Simulation summary

With PBE+U, we obtain for Li2Eu2Fe15 (space group #166) a net spin moment of 1.0 μB/atom.
Calculations on triiron silicide (space group #223) with DFT-PBE yield a net spin moment of 1.6 μB/atom. Experiment gives Fe3Si (DO3, Fm-3m) a saturation moment per atom of 1.2 μB (extrapolated to 0 K).
With DFT-PBEsol, we obtain for Cr6FeNi (space group #200) a net spin moment of 0.3 μB/atom.
With optB88-vdW, we obtain for CaPdCoSb2 (space group #115) a net spin moment of 0.0 μB/atom.